formula	system	method	result
solid Mo(C5H12N2S)2(CO)4 (C5H12N2S has SMILES CN(C)C(=S)N(C)C)	molecular crystal, space group P-1, 2 formula units per primitive cell	rev-vdW-DF2	mean Mo–C bond distance 1.987 Å; mean Mo–S bond distance 2.607 Å; closest approach of oxygen and hydrogen atoms in different molecules 2.37 Å; closest approach of carbon and hydrogen atoms in different molecules 2.80 Å; closest approach of sulfur and hydrogen atoms in different molecules 2.94 Å
solid Mo(C10H9)(allyl)(CO)2 (C10H9 has SMILES Cc1cc2cccc[c-]2c1)	molecular crystal, space group P21/c, 4 formula units per primitive cell	rev-vdW-DF2	mean Mo–C bond distance 2.271 Å; closest approach of oxygen and hydrogen atoms in different molecules 2.40 Å; shortest intermolecular carbon–carbon contact distance 3.36 Å; closest approach of carbon and hydrogen atoms in different molecules 2.80 Å; closest approach of molybdenum and oxygen atoms in different molecules 4.21 Å
solid Mo(C8H10)(CO)3 (C8H10 has SMILES Cc1cccc(C)c1)	hypothetical molecular crystal, P21/m, primitive cell containing 2 f.u., structure prototype: the Cr analog	rev-vdW-DF2	mean Mo–C bond distance 2.248 Å; closest approach of oxygen and hydrogen atoms in different molecules 2.34 Å; closest approach of carbon and hydrogen atoms in different molecules 2.62 Å; closest approach of oxygen and carbon atoms in different molecules 3.14 Å; closest approach of molybdenum and carbon atoms in different molecules 4.19 Å
solid Mo(C16H20)H2 (C16H20 has SMILES CC(C)(c1ccc[cH-]1)C(C)(C)c1ccc[cH-]1)	molecular crystal, space group C2/c, 4 formula units per primitive cell	rev-vdW-DF2	mean Mo–C bond distance 2.286 Å; closest approach of carbon and hydrogen atoms in different molecules 2.80 Å; shortest intermolecular hydrogen–hydrogen contact distance 2.26 Å; shortest intermolecular carbon–carbon contact distance 3.45 Å; closest approach of molybdenum and carbon atoms in different molecules 4.30 Å
solid Mo(C4H6)(C5H5)(allyl) (C4H6 has SMILES C=CC=C)	molecular solid crystallizing in P21/c, primitive cell containing 4 formula units	rev-vdW-DF2	mean Mo–C bond distance 2.308 Å; closest approach of carbon and hydrogen atoms in different molecules 2.63 Å; shortest intermolecular hydrogen–hydrogen contact distance 2.19 Å; shortest intermolecular carbon–carbon contact distance 3.45 Å